DFT results

1. amorphous indium gallium zinc oxide with an atomic ratio of In:Ga:Zn = 1:2:1, In atom (bonded to 5 O; 3.64 Å from the defect) at interstitial H (charge -1; as H on metal; nearest metals Ga at 1.6 Å, Zn at 2.2 Å, Zn at 2.6 Å, Ga at 3.1 Å and Ga at 3.2 Å): HSE06 on r2SCAN geometries (remark: such values missed their lab check, which had only other elements; a learned potential made the glass; usually not the lowest form at this charge; includes a lasting rearrangement of the glass) nuclear quadrupole interaction constant C_Q(¹¹⁵In) -92 MHz
2. indium zinc oxide (amorphous, 1 In per 3 Zn), In atom (bonded to 5 O; 3.80 Å from the defect) at interstitial H (charge -1; as H on metal; nearest metals Zn at 1.6 Å, Zn at 2.4 Å, Zn at 2.4 Å, Zn at 2.7 Å and Zn at 3.2 Å): HSE06 on r2SCAN geometries (remark: such values missed their lab check, which had only other elements; a learned potential made the glass; usually not the lowest form at this charge; includes a lasting rearrangement of the glass; the sign means little, as η is near 1) nuclear quadrupole interaction constant C_Q(¹¹⁵In) 351 MHz
3. low-density amorphous structure of InGaZnO$_{4}$ at 5.53 grams per cubic centimetre, In atom (bonded to 5 O; to 6 O without the defect; 2.65 Å from the defect) at an O vacancy with one H 2.7 Å away (charge -1; as H on metal; the missing O was bonded to 1 Ga and 2 Zn; the metals nearest to the vacant site are Ga at 1.4 Å, Zn at 1.8 Å, Ga at 2.9 Å, Zn at 3.4 Å and Ga at 3.7 Å): r2SCAN (remark: such values missed their lab check, which had only other elements; a learned potential made the glass; metals trap two of the electrons, and in HSE06 such forms are almost never as stable as charge +1) nuclear quadrupole interaction constant C_Q(¹¹⁵In) -302 MHz, EFG asymmetry parameter η 0.53
4. amorphous indium gallium zinc oxide with an atomic ratio of In:Ga:Zn = 1:4:1, In atom (bonded to 5 O at 2.08 to 2.29 Å), defect-free, quenched sample 5: r2SCAN with semicore states (remark: such values missed their lab check, which had only other elements; a learned potential made the glass) nuclear quadrupole interaction constant C_Q(¹¹⁵In) -296 MHz
5. indium zinc oxide (amorphous, 2 In per 1 Zn), In atom (bonded to 5 O at 2.09 to 2.22 Å), defect-free, quenched sample 7: r2SCAN with semicore states (remark: such values missed their lab check, which had only other elements; a learned potential made the glass; the sign means little, as η is near 1) nuclear quadrupole interaction constant C_Q(¹¹⁵In) 179 MHz
6. amorphous In-Ga-Zn oxide (In:Ga:Zn = 10:1:1), In atom (bonded to 5 O; to 4 O without the defect; 3.14 Å from the defect) at an O vacancy with one H 2.3 Å away (charge -1; as H on metal; the missing O was bonded to 3 In; the metals nearest to the vacant site are In at 1.5 Å, In at 1.9 Å, In at 2.3 Å, In at 3.1 Å and In at 3.5 Å): r2SCAN (remark: such values missed their lab check, which had only other elements; a learned potential made the glass; it may ionize in a larger cell; metals trap two of the electrons, and in HSE06 such forms are almost never as stable as charge +1) nuclear quadrupole interaction constant C_Q(¹¹⁵In) 258 MHz, EFG asymmetry parameter η 0.64
7. amorphous In-Zn oxide (In:Zn = 1:2), In atom (bonded to 4 O; to 5 O without the defect; 1.81 Å from the defect) at an O vacancy (charge 0; the missing O was bonded to 2 In and 1 Zn; nearest metals Zn at 1.6 Å, In at 1.7 Å, In at 1.8 Å, In at 3.3 Å and Zn at 3.6 Å): HSE06 on r2SCAN geometries (remark: such values missed their lab check, which had only other elements; a learned potential made the glass) nuclear quadrupole interaction constant C_Q(¹¹⁵In) -118 MHz
8. amorphous In-Ga-Zn oxide (In:Ga:Zn = 4:1:1), In atom (bonded to 6 O; 3.36 Å from the defect) at interstitial H (charge -1; as H on metal; nearest metals In at 1.8 Å, In at 2.1 Å, Zn at 3.0 Å, In at 3.1 Å and In at 3.4 Å): HSE06 on r2SCAN geometries (remark: such values missed their lab check, which had only other elements; a learned potential made the glass; usually not the lowest form at this charge; the sign means little, as η is near 1) nuclear quadrupole interaction constant C_Q(¹¹⁵In) 230 MHz
9. amorphous indium gallium zinc oxide with an atomic ratio of In:Ga:Zn = 2:1:3, In atom (bonded to 4 O; to 5 O without the defect; 2.53 Å from the defect) at an O vacancy with two H 3.6 and 3.9 Å away (charge +2; as one H on metal and a hydroxyl; the missing O was bonded to 1 In and 3 Zn; the metals nearest to the vacant site are Zn at 1.7 Å, Zn at 2.2 Å, Zn at 2.2 Å, In at 2.5 Å and Zn at 3.0 Å): LAK on r2SCAN geometries (remark: such values missed their lab check, which had only other elements; a learned potential made the glass) nuclear quadrupole interaction constant C_Q(¹¹⁵In) 430 MHz
10. amorphous In-Ga oxide (In:Ga = 1:1), In atom (bonded to 6 O at 2.10 to 2.55 Å), defect-free, quenched sample 5: LAK on r2SCAN geometries (remark: such values missed their lab check, which had only other elements; a learned potential made the glass) nuclear quadrupole interaction constant C_Q(¹¹⁵In) 265 MHz
11. indium zinc oxide (amorphous, 5 In per 1 Zn), In atom (bonded to 6 O at 2.09 to 2.35 Å), defect-free, quenched sample 3: r2SCAN with semicore states (remark: such values missed their lab check, which had only other elements; a learned potential made the glass) nuclear quadrupole interaction constant C_Q(¹¹⁵In) 215 MHz
12. indium gallium oxide (amorphous, 1 In per 2 Ga), In atom (bonded to 5 O at 2.02 to 2.22 Å), defect-free, quenched sample 3: r2SCAN with semicore states (remark: such values missed their lab check, which had only other elements; a learned potential made the glass) nuclear quadrupole interaction constant C_Q(¹¹⁵In) 361 MHz
13. amorphous In-Ga-Zn oxide (In:Ga:Zn = 1:1:4), In atom (bonded to 5 O at 2.09 to 2.21 Å), defect-free, quenched sample 5: LAK on r2SCAN geometries (remark: such values missed their lab check, which had only other elements; a learned potential made the glass) nuclear quadrupole interaction constant C_Q(¹¹⁵In) 251 MHz
14. amorphous In-Ga-Zn oxide (In:Ga:Zn = 3:1:1), In atom (with a share of the trapped electrons; neighbours O at 2.11, 2.27 and 2.28 Å; nearest metal In at 2.94 Å; 2.64 Å from the defect) at an O vacancy holding one H (charge -1; as H on metal; the missing O was bonded to 2 In and 2 Zn; nearest metals Zn at 1.7 Å, In at 2.2 Å, Zn at 2.3 Å, In at 2.6 Å and Zn at 3.7 Å): r2SCAN (remark: such values missed their lab check, which had only other elements; a learned potential made the glass; it may ionize in a larger cell; metals trap two of the electrons, and in HSE06 such forms are almost never as stable as charge +1; the sign means little, as η is near 1) nuclear quadrupole interaction constant C_Q(¹¹⁵In) -243 MHz, EFG asymmetry parameter η 0.97
15. amorphous In-Ga oxide (In:Ga = 1:5), In atom (with a share of the trapped electrons; neighbours O at 2.10, 2.16 and 2.24 Å; nearest metal Ga at 2.64 Å; 1.35 Å from the defect) at an O vacancy (charge 0; the missing O was bonded to 1 In and 2 Ga; nearest metals In at 1.4 Å, Ga at 1.5 Å, Ga at 2.5 Å, In at 3.4 Å and Ga at 3.6 Å): HSE06 on r2SCAN geometries (remark: such values missed their lab check, which had only other elements; a learned potential made the glass) nuclear quadrupole interaction constant C_Q(¹¹⁵In) 329 MHz, EFG asymmetry parameter η 0.82
16. amorphous indium gallium zinc oxide with an atomic ratio of In:Ga:Zn = 3:1:2, In atom (with a share of the trapped electrons; neighbours O at 2.28, 2.30, 2.30 and 2.45 Å; nearest metal Zn at 3.21 Å; 1.8 Å from the defect) at an O vacancy with one H 2.1 Å away (charge -1; as H on metal; the missing O was bonded to 3 In; the metals nearest to the vacant site are In at 1.8 Å, In at 2.1 Å, In at 2.5 Å, In at 3.7 Å and In at 3.7 Å): LAK on r2SCAN geometries (remark: such values missed their lab check, which had only other elements; a learned potential made the glass; the structure isn't a minimum in HSE06; it may ionize in a larger cell; metals trap two of the electrons, and in HSE06 such forms are almost never as stable as charge +1) nuclear quadrupole interaction constant C_Q(¹¹⁵In) -215 MHz, EFG asymmetry parameter η 0.74
17. amorphous indium gallium zinc oxide with an atomic ratio of In:Ga:Zn = 2:3:1, In atom (with a share of the trapped electrons; neighbours O at 2.17, 2.31 and 2.47 Å; nearest metal Ga at 2.87 Å; 1.45 Å from the defect) at an O vacancy with one H 2.0 Å away (charge -1; as H on metal; the missing O was bonded to 1 In and 2 Ga; the metals nearest to the vacant site are In at 1.5 Å, Ga at 2.0 Å, Ga at 2.6 Å, Zn at 3.3 Å and Ga at 3.4 Å): HSE06 on r2SCAN geometries (remark: such values missed their lab check, which had only other elements; a learned potential made the glass; it may ionize in a larger cell; metals trap two of the electrons, and in HSE06 such forms are almost never as stable as charge +1; the sign means little, as η is near 1) nuclear quadrupole interaction constant C_Q(¹¹⁵In) 292 MHz, EFG asymmetry parameter η 0.99
18. amorphous In-Ga-Zn oxide (In:Ga:Zn = 5:1:6), In atom (bonded to 4 O; to 5 O without the defect; 2.32 Å from the defect) at an O vacancy with one H 2.7 Å away (charge -1; as H on metal; the missing O was bonded to 1 In, 1 Ga and 1 Zn; the metals nearest to the vacant site are Ga at 1.6 Å, Zn at 1.7 Å, In at 2.3 Å, Zn at 3.2 Å and Zn at 3.7 Å): LAK on r2SCAN geometries (remark: such values missed their lab check, which had only other elements; a learned potential made the glass; it may ionize in a larger cell; metals trap two of the electrons, and in HSE06 such forms are almost never as stable as charge +1) nuclear quadrupole interaction constant C_Q(¹¹⁵In) -299 MHz
19. indium gallium oxide (amorphous, 2 In per 1 Ga), In atom (bonded to 6 O; 2.78 Å from the defect) at interstitial H (charge +1; as a hydroxyl; nearest metals In at 2.6 Å, In at 2.8 Å, In at 2.8 Å, Ga at 3.3 Å and In at 3.6 Å): HSE06 on r2SCAN geometries (remark: such values missed their lab check, which had only other elements; a learned potential made the glass; the sign means little, as η is near 1) nuclear quadrupole interaction constant C_Q(¹¹⁵In) -252 MHz
20. amorphous In2O3, In atom (bonded to 6 O; 3.12 Å from the defect) at interstitial H (charge -1; as H on metal; nearest metals In at 1.9 Å, In at 2.7 Å, In at 2.9 Å, In at 3.1 Å and In at 3.2 Å): HSE06 on r2SCAN geometries (remark: such values missed their lab check, which had only other elements; a learned potential made the glass; usually not the lowest form at this charge) nuclear quadrupole interaction constant C_Q(¹¹⁵In) -259 MHz
21. amorphous indium gallium zinc oxide with an atomic ratio of In:Ga:Zn = 1:1:2, In atom (with a share of the trapped electrons; neighbours O at 2.14, 2.24, 2.25 and 2.50 Å; nearest metal Zn at 2.92 Å; 3.23 Å from the defect) at interstitial H (charge -1; as a hydroxyl; nearest metals Zn at 2.4 Å, Zn at 2.5 Å, Zn at 2.5 Å, Ga at 2.5 Å and Zn at 2.9 Å): HSE06 on r2SCAN geometries (remark: such values missed their lab check, which had only other elements; a learned potential made the glass; it may ionize in a larger cell; metals trap two of the electrons, and in HSE06 such forms are almost never as stable as charge +1) nuclear quadrupole interaction constant C_Q(¹¹⁵In) -302 MHz, EFG asymmetry parameter η 0.29
22. amorphous indium gallium zinc oxide with an atomic ratio of In:Ga:Zn = 3:2:1, In atom (bonded to 5 O; 3.03 Å from the defect) at interstitial H (charge -1; as a hydroxyl; nearest metals In at 2.5 Å, In at 2.6 Å, Ga at 2.6 Å, In at 2.6 Å and In at 2.8 Å): LAK on r2SCAN geometries (remark: such values missed their lab check, which had only other elements; a learned potential made the glass; it may ionize in a larger cell; metals trap two of the electrons, and in HSE06 such forms are almost never as stable as charge +1) nuclear quadrupole interaction constant C_Q(¹¹⁵In) -96 MHz
23. amorphous indium gallium zinc oxide with an atomic ratio of In:Ga:Zn = 1:3:2, In atom (bonded to 5 O; to 6 O without the defect; 2.25 Å from the defect) at an O vacancy (charge +2; the missing O was bonded to 1 In and 2 Ga; nearest metals In at 2.2 Å, Ga at 2.4 Å, Ga at 2.8 Å, Ga at 2.9 Å and Zn at 3.0 Å): LAK on r2SCAN geometries (remark: such values missed their lab check, which had only other elements; a learned potential made the glass) nuclear quadrupole interaction constant C_Q(¹¹⁵In) -253 MHz
24. amorphous indium gallium zinc oxide with an atomic ratio of In:Ga:Zn = 5:1:3, In atom (bonded to 5 O; 3.83 Å from the defect) at interstitial H (charge -1; as a hydroxyl; nearest metals Zn at 2.6 Å, In at 2.6 Å, Ga at 2.6 Å, Zn at 2.6 Å and Ga at 2.7 Å): LAK on r2SCAN geometries (remark: such values missed their lab check, which had only other elements; a learned potential made the glass; it may ionize in a larger cell; metals trap two of the electrons, and in HSE06 such forms are almost never as stable as charge +1; includes a lasting rearrangement of the glass) nuclear quadrupole interaction constant C_Q(¹¹⁵In) 256 MHz
25. indium zinc oxide (amorphous, 1 In per 1 Zn), In atom (bonded to 5 O; 3.23 Å from the defect) at interstitial H (charge -1; as a hydroxyl; nearest metals Zn at 2.5 Å, Zn at 2.6 Å, Zn at 2.7 Å, In at 2.9 Å and Zn at 3.2 Å): LAK on r2SCAN geometries (remark: such values missed their lab check, which had only other elements; a learned potential made the glass; it may ionize in a larger cell; metals trap two of the electrons, and in HSE06 such forms are almost never as stable as charge +1) nuclear quadrupole interaction constant C_Q(¹¹⁵In) 222 MHz
26. indium zinc oxide (amorphous, 1 In per 5 Zn), In atom (bonded to 6 O; 3.55 Å from the defect) at an O vacancy holding one H (charge -1; as H on metal; the missing O was bonded to 4 Zn; nearest metals Zn at 1.7 Å, Zn at 1.8 Å, Zn at 1.9 Å, Zn at 2.1 Å and Zn at 3.2 Å): LAK on r2SCAN geometries (remark: such values missed their lab check, which had only other elements; a learned potential made the glass; it may ionize in a larger cell; metals trap two of the electrons, and in HSE06 such forms are almost never as stable as charge +1) nuclear quadrupole interaction constant C_Q(¹¹⁵In) 205 MHz
27. amorphous In-Ga oxide (In:Ga = 3:1), In atom (with a share of the trapped electrons; neighbours O at 2.16, 2.18, 2.25, 2.44 and 2.52 Å; nearest metal In at 3.24 Å; 2.05 Å from the defect) at an O vacancy (charge 0; the missing O was bonded to 4 In; nearest metals In at 1.8 Å, In at 2.0 Å, In at 2.4 Å, In at 2.6 Å and In at 3.3 Å): HSE06 on r2SCAN geometries (remark: such values missed their lab check, which had only other elements; a learned potential made the glass; it may ionize in a larger cell) nuclear quadrupole interaction constant C_Q(¹¹⁵In) 298 MHz, EFG asymmetry parameter η 0.18